CH2CH(CH2)O* + O* -> CH2CH(CH)O* + OH* on Rh (211) by r²SCAN+rVV10//rev-vdW-DF2 (remark: the same calculation in rev-vdW-DF2 missed its lab check; the slab's lower magnetic state isn't used) → ETS − EIS, with the reactants adsorbed separately as the initial state 1.27 eV
Mo(C6H6)(CO)3* + O* -> Mo(C6H6)(CO)2* + CO2* on Mo (110) by rev-vdW-DF2 (remark: this method missed its lab check) → ETS − EIS, with the reactants adsorbed separately as the initial state 2.38 eV